Task: estimate the PBE result for Nb7Co6 (R-3m) (uniaxially strained by +1% along [0001]).
Answer: density of states within about 0.4 eV of the Fermi energy 1.077 states/eV per atom

Task: estimate the PBEsol result for InCuO (P2/c) (uniaxially strained by +3% along [100]).
Answer: density of states within about 0.4 eV of the Fermi energy 0.244 states/eV per atom and energy relative to the unstrained structure 0.899 meV per atom